DFT results

atomic H adsorbed on Ir(111) precovered with 1.2 (MeCp) per nm², 1.61 nm² cell; rev-vdW-DF2 (remark: this method missed its lab check on clean surfaces); reaction energy of formation from gaseous H₂ -0.43 eV